Computed values

With DFT-PBEsol, we obtain for CrAs2 (space group Pnnm, No. 58) (remark: not the ground state) a max. atomic spin moment ms of 1.937 μB.

With PBEsol+DMFT, we obtain for Co2CuIn2 (space group I4/mmm) (-1.2% uniaxial strain along [100]) a long-time d-shell moment in the paramagnet (maximum over sites) of 0.986 μB, a largest instantaneous d-shell moment m_inst of 1.611 μB and a mass enhancement m*/m of 3.083.

With DFT-HSE06, we obtain for Pb3CdSeTe3 (space group Cm, No. 8) a theoretical direct band gap of 1.275 eV.

Calculations on CoNiPt6 (space group I4/mmm, No. 139) with MACE-MPA-0 (machine-learned potential) yield an arithmetic mean of the Voigt and Reuss shear moduli of 78.56 GPa, a Young's modulus (Voigt–Reuss–Hill average) of 213.6 GPa, a single-crystal elastic constant C11 of 331.5 GPa, a single-crystal elastic constant C12 of 223.7 GPa, a single-crystal elastic constant C13 of 213.9 GPa and a single-crystal elastic constant C33 of 317.0 GPa.

With TASK, we obtain for PICl6 (space group P-42_1m, No. 113) (external pressure of 4 GPa) a theoretical band gap of 3.35 eV.

With PBEsol+SOC, we obtain for YCuO3 (space group Pm-3m, No. 221) an electronic density of states near the Fermi level (within about 0.2 eV) of 0.204 states/eV per atom.

Calculations on Hf2PdAs4 (space group P-4m2, No. 115) (applied [110]–[001] shear of +2.25%) with sX-LDA yield an electronic density of states near the Fermi level (within about 0.2 eV) of 0.296 states/eV per atom.

Calculations on Ag2AlInS2Te2 (space group C2, No. 5) with DFT-PBEsol yield a conduction-band effective mass of 0.10 m0.

Calculations on AgMn2GaSe4 (space group I-42m, No. 121) (lattice parameters set to AgZn2GaSe4 values) with DFT-HSE06 yield a theoretical band gap of 1.67 eV.

With DFT-HSE06, we obtain for MgZrTe2 (space group P6_3/mmc, No. 194) (external pressure of 2 GPa) a theoretical band gap of 0.49 eV.

With r2SCAN+rVV10, we obtain for SiC2O4 (space group C2/c, No. 15) an average of the 4 shortest interatomic distances from the Si site of 1.966 Å.

With MACE-MPA-0 (machine-learned potential), we obtain for Ba8LaYSe10 (space group P4, No. 75) a cell volume per atom of 34.5 Å^3/atom.

With DFT-r2SCAN, we obtain for Ca3SnF2 (space group Cmcm, No. 63) a cell volume per atom of 23.0 Å^3/atom.

With DFT-HSE06, we obtain for In5AlGa2PAs7 (space group Pm, No. 6) a min. Ga–1NN distance of 2.438 Å and a d_max from Ga to its first coordination shell of 2.516 Å.

Calculations on Cs2ZnCdAs2 (space group P-4m2, No. 115) with SCAN yield a theoretical direct band gap of 0.195 eV.

Calculations on BaCuZn2 (space group Cmcm, No. 63) (uniaxial strain ∥ [100]: +1.5%) with DFT (LDA) yield an electronic density of states near the Fermi level (within about 0.2 eV) of 0.513 states/eV per atom.

Calculations on Ba5Hf4S13 (space group I4/mmm, No. 139) with DFT (LDA) (remark: doubtful: it includes the strain energy of another functional's geometry) yield a formation energy of -2.13 eV atom⁻¹.

With DFT-PBEsol, we obtain for Na2YScTe4 (space group P2/m, No. 10) a theoretical band gap of 0.73 eV.

With TASK, we obtain for Ca3PSb (space group Pmmn, No. 59) (lattice parameters set to Sr3PSb values) a strong-absorption edge at α = 10 × 10⁴ cm⁻¹ of 2.600 eV, a 589 nm reflectivity of 24.21 %, an index of refraction at 589 nm of 2.937, an absorption index k at 589 nm of 0.032, an index of refraction at 193 nm of 1.321 and an absorption index k at 193 nm of 1.712.

With v2-sregTM, we obtain for CsMg2Cd2As3 (space group P4mm, No. 99) a hole eff. mass (directional harmonic avg.) of 0.419 m0.

Calculations on SnNi4S4 (space group I-42m, No. 121) with DFT-HSE06 yield a cell volume per atom of 16.3 Å^3/atom.

Calculations on HfVS4 (space group P-3m1) with r2SCAN+D3(BJ)-ATM yield a cell volume per atom of 20.1 Å^3/atom.

With r2SCAN+rVV10, we obtain for ZrNbSe3Te (space group Pm) (-3% biaxial strain in the (001) plane) an electronic density of states near the Fermi level (within about 0.4 eV) of 0.459 states/eV per atom, an elastic strain energy of 20.39 meV per atom and an average in-plane stress (σxx + σyy)/2 (tensile > 0) of -4.609 GPa.

With DFT-PBEsol, we obtain for CoPdNi4 (space group Pm, No. 6) an average of the 12 shortest interatomic distances from the Pd site of 2.539 Å.

Calculations on V6AlGa (space group P-4m2) with DFT-PBEsol yield a magnetic moment of 0.00 μB/atom.

With DFT-PBEsol, we obtain for Al2GeSe (space group I-42d, No. 122) (-1.6% equibiaxial strain in (001)) a hole eff. mass (directional harmonic avg.) of 0.463 m0, an elastic strain energy of 3.651 meV per atom and an average in-plane stress (σxx + σyy)/2 (tensile > 0) of -1.511 GPa.

With DFT-r2SCAN, we obtain for Mg3Pd4Ga2 (space group P-3m1, No. 164) (+2.4% equibiaxial strain in (0001)) a lattice parameter along the a axis of 4.481 Å, a lattice parameter c of 8.227 Å, a crystallographic density Dx of 7.405 g/cc, an average nearest-neighbour interatomic distance of 2.638 Å, a min. Mg–1NN distance of 2.639 Å and a d_max from Mg to its first coordination shell of 3.306 Å.

With r2SCAN+rVV10, we obtain for Sn4Se5S3 (space group Pm) a hole eff. mass (directional harmonic avg.) of 0.595 m0.

With DFT-HSE06, we obtain for PbMnWO6 (space group P312, No. 149) (collinear uudd ordering) a theoretical band gap of 2.06 eV.

Calculations on CaAuMg3 (space group I4mm) with MACE-MPA-0 (machine-learned potential) yield a formation energy of -0.33 eV atom⁻¹.

With LDA (VWN), we obtain for Re7Fe (space group Fm-3m, No. 225) an electronic density of states near the Fermi level (within about 0.2 eV) of 0.876 states/eV per atom, a spin polarization P close to the Fermi level of -8.71 % and a max. atomic spin moment ms of 0.377 μB.

Calculations on ZnMg4Se2Te3 (space group C2/m, No. 12) with DFT-PBEsol yield a formation energy of -0.81 eV atom⁻¹.